| formula | space group | method | remark | energy of formation [eV per atom] |
|---|---|---|---|---|
| Cs₂SnSiO₄ | No. 164 | DFT (PBEsol) | - | -1.2 |
| La₈Rh₂Co₃ | No. 221 | DFT (PBE) | - | -0.2 |
| AlB3N3P | Pmm2 | revPBE+D3(BJ) | - | -0.2 |
| LiBi₆Se₈ | No. 148 | vdW-DF-cx | - | -0.4 |
| NbTaTi2Si4 | Pmmm | vdW-DF-cx | doubtful: it includes the strain energy of another functional's geometry | -0.5 |
| Au₃InBi₄ | No. 164 | DFT (PBEsol) | - | 0.0 |
| MoAl₂ | No. 139 | PET-OMat-S (machine-learned potential) | - | -0.1 |
| Ag3MnAs2O8 | C2/c | PBE+U | - | -1.3 |
| MoPtSe4 | P-6m2 | PBE+D3(BJ) | - | -0.3 |
| SnMoO₄ | No. 65 | DFT-LDA | doubtful: it includes the strain energy of another functional's geometry | -1.9 |
| Rb₆GaAlO₆ | No. 8 | SevenNet-l3i5 (machine-learned potential) | - | -1.7 |
| WMoO₆ | No. 103 | DFT-LDA | doubtful: it includes the strain energy of another functional's geometry | -2.4 |